Calculated properties

SiO2(101) (α-cristobalite, single SiOH: 4.9 nm⁻²), N atom (in C9H23HfN3; bonded to 2 C and Hf; accepting an H bond from O; one of 2 alike) of the adsorbed product of the step O-Hf(NEtMe)3* + H → O-Hf(NEtMe)2(NMeCHMe)* + H2 (earlier: Hf(NEtMe)4 binds at O-H and loses NEtMe as HNEtMe), coverage 0.61 per nm²; r²SCAN+rVV10 (remark: the product may have lower forms); shortest bond length N-C: 1.47 Å; longest bond length N-C: 1.48 Å; bond length N-Hf: 2.11 Å; hydrogen-bond length from H to its acceptor (accepted from O): 1.70 Å; height above the adsorbate-free surface's top heavy atom: 1.7 Å
Ru(0001), with a full layer of H in fcc hollows, N atom (in C11H24HfN3, which has no bond to the surface; bonded to 2 C and Hf; one of 2 alike) of reacted HfCp(NMe2)3 (turned into C11H24HfN3 (with H from the slab, with no bond to the surface)), coverage 0.99 per nm²; r²SCAN+rVV10 (remark: other products may be lower); shortest bond length N-C: 1.45 Å; longest bond length N-C: 1.46 Å; bond length N-Hf: 1.99 Å; height above the adsorbate-free surface's top heavy atom: 4.1 Å